DFT results

intermetallic FeCoGaAl in P4mm, Cd(Ga), 1 in 8; PBE; energy of substitution 2.0 eV
HfSTe in P3m1, Cl(S), 1 in 9; PBE+D3(BJ); energy of substitution 0.3 eV
NbWAlC (niobium tungsten aluminum carbide) in P-6m2, N(C), 1 in 8; PET-OMat-S (machine-learned potential); energy of substitution -0.2 eV
HfNbCN in P-6m2, O(C), 1 in 8; SevenNet-l3i5 (machine-learned potential); energy of substitution -3.3 eV
cubic double perovskite Ba2AgO6I, Te(I), 1 in 4; PBE (remark: doubtful: it includes the strain energy of another functional's geometry); energy of substitution -2.6 eV
intermetallic LiMg7 in P-6m2, Cd(Mg) (site 3 of 3), under +0.5% of biaxial strain in the (0001) plane, 1 in 21; PBEsol; energy of substitution -0.2 eV
ordered Ge0.6Si0.4 in P1, As(Ge) (site 2 of 6), 1 in 18; PBE (remark: doubtful: it includes the strain energy of another functional's geometry); energy of substitution 0.5 eV
CdZn5O6 (cadmium zinc oxide) in P3m1, Fe(Zn) (site 2 of 5), 1 in 15; PBE (remark: doubtful); energy of substitution 1.1 eV
B19 TiPt in Pmma, Co(Pt), 1 in 16; r2SCAN (remark: doubtful: it includes the strain energy of another functional's geometry); energy of substitution 1.7 eV
Al4P2AsSb in R3m, Si substituting for Sb, 1 in 4; LDA (remark: doubtful: it includes the strain energy of another functional's geometry); energy of substitution 0.5 eV
MgZnO2 in Cm, In substituting for Zn, under -1.5% of biaxial strain in the (10-10) plane ({211} on the underlying cubic axes), 1 in 9; SevenNet-l3i5 (machine-learned potential); energy of substitution 0.8 eV
GeSc2Se2Te2 in R3m, Cl(Se) (3-fold site), 1 in 8; LDA (remark: doubtful: it includes the strain energy of another functional's geometry); energy of substitution -0.8 eV
ordered Ge2.5Si0.5N4 in Pm, Se(N) (site 2 of 8), 1 in 16; PET-OMat-S+D3(BJ) (machine-learned potential); energy of substitution 3.2 eV
Ga5AlN3P3 in P3m1, O(N) (next to 4 Ga), 1 in 12; r2SCAN (remark: doubtful); energy of substitution -1.6 eV
ordered PtGe0.25Si0.75 in Pm, Sb(Si) (site 2 of 3), 1 in 12; PET-OMAD-S (machine-learned potential); energy of substitution 1.2 eV
ScGa2AlO6 (scandium gallium aluminum oxide) in R3, Mg(Ga) (site 2 of 2), 1 in 8; optB88-vdW (remark: doubtful: it includes the strain energy of another functional's geometry); energy of substitution -0.1 eV
Ga3Al4P7 (gallium aluminum phosphide) in R3m, Zn(Ga) (site 3 of 3), 1 in 9; r2SCAN+rVV10 (remark: doubtful: it includes the strain energy of another functional's geometry); energy of substitution 1.2 eV
In2Ga3AlSb6 in Pmm2, Te substituting for Sb (site 2 of 4), 1 in 12; SevenNet-0 (machine-learned potential); energy of substitution -0.4 eV
YSc2N3 in Pmmm, Pb substituting for Y, 1 in 4; SevenNet-0 (machine-learned potential); energy of substitution 5.4 eV
AuZnGa in P31m, Cu substituting for Au (next to 6 Ga and 3 Zn), 1 in 9; rVV10 (remark: doubtful: it includes the strain energy of another functional's geometry); energy of substitution 0.2 eV
In2GaAl3N6 (indium gallium aluminum nitride) in P3m1, Hg(Al) (site 2 of 3), 1 in 9; LDA (remark: doubtful: it includes the strain energy of another functional's geometry); energy of substitution 6.1 eV
ordered Hg0.5Zn0.5O in P3m1, N(O) (4-fold site), 1 in 18; WC (remark: doubtful: it includes the strain energy of another functional's geometry); energy of substitution 3.4 eV
Ta in Im-3m, W(Ta), 1 in 32; PBEsol; energy of substitution -0.2 eV
Mo3CoB3 in Cmcm, Pd substituting for Co, 1 in 6; PET-OMat-S (machine-learned potential); energy of substitution 1.4 eV